Calculated properties

At the DFT (PBEsol) level, CuAlSSe [I212121] (ε_biax = +2% in the (010) plane) (remark: doubtful: it relaxed to a cell whose proportions differ from the given one's by over 8%) shows an energy relative to the unstrained structure of 4.279 meV/atom and a mean in-plane stress (negative in compression) of 1.752 GPa.

At the rVV10 level, MoNbS4 [Pmmn] (remark: without LO-TO splitting) shows a top zone-centre optical mode of 398 1/cm.

According to hybrid DFT (HSE06), Ga3Al4P6N [R3m] has a calculated minimum vertical band gap of 0.661 eV.

At the DFT (PBEsol) level, MnCoZn2 [I4/mmm] (3 GPa) shows an a-axis lattice constant of 3.616 Å, a cell parameter along the c axis of 7.343 Å, a density of 8.460 g/cc, an average distance from each atom to its closest neighbor of 2.557 Å, a minimum distance from Mn to its nearest neighbors of 2.557 Å and a longest center-to-vertex distance in the Mn coordination polyhedron of 2.577 Å.

According to MACE-MPA-0 (machine-learned potential), alpha-NiMoO4 (ε_biax = +2.4% in the (001) plane) has an energy relative to the unstrained structure of 6.874 meV/atom and a mean in-plane stress (negative in compression) of 3.374 GPa.

According to DFT (r2SCAN), CaCoF6 [R-3m] (cell parameters taken from BaCoF6) has a largest atomic spin magnetic moment of 3.472 μB.

According to PET-OMAD-S (machine-learned potential), Ag10AlCd [C2/m] (-2.25% biaxial strain in the (010) plane) has an average volume per atom of 16.4 Å^3/atom.

According to PET-OMat-S (machine-learned potential), Mg2VO3 [C2/m] (remark: doubtful: the cell is unstable against strain in DFT) has a compression modulus of 148 GPa.